A surface Ta atom (bonded to 5 N, and to O of the adsorbate; 0.6 Å below the adsorbate-free surface's top heavy atom) beside intact adsorbed H2O2 on distorted form of the adsorbate-free c-TaN(100) surface (coverage 0.65 per nm²) was studied in r²SCAN ΔSCF on r²SCAN+rVV10 geometries (remark: its lab check passed, but had no case like this; the thin slab distorts; the surface is metastable, as it has a lower form; the slab is probably too thin, so it may be 0.4 eV off; its calibration, in a metal, may not carry over; at best metastable, as a reacted form is lower), where its E_B(Ta 4f7/2) (E_F = 0, calibrated to one experimental line) equals 23.88 eV.